Calculated properties

Crystal  Symmetry  Functional  Nearest-neighbour W–O distance [Å]  Nearest-neighbour La–O distance [Å]  Nearest-neighbour Sr–O distance [Å]
Sr2LaWO6  C2/m, No. 12  r²SCAN+U  1.93  2.35  2.54